DFT (r2SCAN) gives Mo2Pt3Ag3 (space group Amm2, No. 38) (remark: doubtful) an intrinsic resistivity at 300 K of 196.9 micro-ohm cm. DFT-PBEsol predicts that MgRuCuSi (space group F-43m, No. 216) has an intrinsic resistivity at 300 K of 15.4 micro-ohm cm. DFT (r2SCAN) gives Sc2N (space group P-3m1, No. 164) an intrinsic resistivity at 300 K of 37.6 micro-ohm cm. DFT (r2SCAN) gives Nb3Mo (space group Cmcm, No. 63) an intrinsic resistivity at 300 K of 14.7 micro-ohm cm. DFT (r2SCAN) gives HfZrAg2 (space group P4mm) an intrinsic resistivity at 300 K of 16.8 micro-ohm cm. DFT (r2SCAN) gives TiW2Pt (space group Ama2) (remark: doubtful) an intrinsic resistivity at 300 K of 140.8 micro-ohm cm. DFT (r2SCAN) gives ZrNb2Mo (space group P4/mmm) an intrinsic resistivity at 300 K of 27.2 micro-ohm cm. DFT-PBEsol gives Y3Sc3CuSi2 (space group P-62m) (remark: doubtful) an intrinsic resistivity at 300 K of 216.6 micro-ohm cm.